Computed values

bare W(110), reaction MoCl5 → MoCl4* + Cl* at a full inhibitor layer of benzaldehyde (bound by benzaldehyde → C7H5O* + ½ H2; 2.0 per nm²), 1.48 nm² cell; optB88-vdW//r2SCAN+rVV10 (remark: not checked against measurements; an unconfirmed saddle; other bonds change too; the inhibitors move aside, over an unknown barrier); apparent activation energy relative to the separated reactants: -0.47 eV; ETS − EIS, with the adsorbed state as initial state (IS): 1.44 eV; ΔETS = ETS(with inhibitor) − ETS(without inhibitor), best site on each surface: 5.52 eV